Calculated properties

Within r2SCAN-L, Sn4Ge4Se7S5 (space group P1) (remark: doubtful: the cells may differ in a second way, such as a distortion that only some of them made, so their differences needn't come from the stated change) is found to have a calculated band gap of 1.3 eV. The (010) surface of TaW4Mo (space group P21/m) (8.9 Å film) was studied in DFT (LDA), where its calculated band gap equals 0.0 eV. A (010)-oriented surface of Rh2AgZn3 intermetallic (space group Cmmm) (19.0-Å-thick slab) was studied in DFT (r2SCAN), where its calculated band gap equals 0.0 eV. Within hybrid DFT (HSE06), a (100)-oriented surface of CaNbBi2O8 (calcium niobium bismuth oxide) (space group Cmmm) (10.4-Å-thick slab) is found to have a calculated band gap of 0.0 eV. The (10-10) surface of InSbSe2 (space group R-3m) (7.2 Å film) was studied in hybrid DFT (HSE06), where its calculated band gap equals 0.8 eV. Within DFT-PBEsol, a (0001)-oriented surface of RuRh3 intermetallic (space group P6_3/mmc) (4.3-Å-thick slab) is found to have a calculated band gap of 0.0 eV. A (001)-cut slab of MnAl2Ge (manganese aluminum germanide) (≈8-Å-thick layer with the outermost Al substituted by In, indices in the ordered crystal's lattice basis) was studied in hybrid DFT (HSE06), where its calculated band gap equals 0.0 eV. Within mBEEF, a (110)-oriented surface of ordered HgSe0.5Te0.5 (space group Pmn2_1) (8.0-Å-thick slab) is found to have a calculated band gap of 1.4 eV. Within hybrid DFT (HSE06), Ni3W intermetallic (space group Pm-3m) is found to have a calculated band gap of 0.0 eV. Within DFT-PBEsol, a (11-20)-oriented surface of Ti3VC2P2 (space group P3m1) (6.2-Å-thick slab) is found to have a calculated band gap of 0.0 eV. A (101)-oriented surface of Ta5Rh4Pt intermetallic (space group P4/mmm) (8.4-Å-thick slab) was studied in hybrid DFT (HSE06), where its calculated band gap equals 0.0 eV. BaCuCoF6 (space group C2) was studied in hybrid DFT (HSE06), where its calculated band gap equals 2.5 eV. Sr2TeSeV4O16 (space group C2/m) was studied in hybrid DFT (HSE06), where its calculated band gap equals 2.4 eV. Ag2TeS2Se (space group Cmc2_1) was studied in hybrid DFT (HSE06), where its calculated band gap equals 2.1 eV. ScZrGa4 intermetallic (space group Imm2) was studied in HSE12, where its calculated band gap equals 0.0 eV. Within BLYP, the (110) surface of NbMo2 (space group I4/mmm) (6.7 Å film) is found to have a calculated band gap of 0.0 eV. Within LDA (VWN), Ti3Ge (titanium germanide) (space group Cmcm) is found to have a calculated band gap of 0.0 eV. LuPb2 (space group I4/mmm) was studied in DFT (LDA), where its calculated band gap equals 0.0 eV. Within HSE12s, a (100)-oriented surface of Ag2SiS3 (space group Cmc2_1) (5.7-Å-thick slab) is found to have a calculated band gap of 3.2 eV. Within hybrid DFT (HSE06), TiNi2Cu (space group Pmmn) is found to have a calculated band gap of 0.0 eV. Within r2SCAN+SOC, the (110) surface of HgF2 (space group Fm-3m) (9.8 Å film) is found to have a calculated band gap of 1.4 eV. LaCrCl5F (space group I4mm) was studied in hybrid DFT (HSE06), where its calculated band gap equals 3.3 eV. The (110) surface of WAs (space group I41md) (4.7 Å film) was studied in r2SCAN+rVV10, where its calculated band gap equals 0.0 eV. A (001)-oriented surface of CaMgAuAl intermetallic (space group C2/m) (7.6-Å-thick slab) was studied in HSE12s, where its calculated band gap equals 0.0 eV.